Computed values

We ran r²SCAN ΔSCF on interstitial B in monoclinic HfO2 (P21/c) (charge +1, atom: Hf with 7 O at 2.04 to 2.19 Å and 1 B at 2.57 Å, 2.6 Å from the defect) (remark: such values missed their lab check, which had only other elements; the frozen core may make Hf's shifts 10 to 20% too large) and found that its change in hafnium 4f binding energy from its perfect-crystal value is 0.39 eV, its initial-state contribution to the Hf 4f core-level shift relative to the perfect crystal is 0.46 eV and its final-state term of the Hf 4f CLS (referenced to the defect-free bulk) is -0.07 eV.